Calculated properties

At the hybrid DFT (HSE06) level, AgNbRb₂Se₄ (Fddd, #70) shows a computed least direct gap of 2.65 eV and a computed band gap with spin-orbit coupling of 2.59 eV.
According to DFT (r2SCAN), Ag₂Cu₃F₈ (C2/m, #12) has a magnetisation of 0.20 T.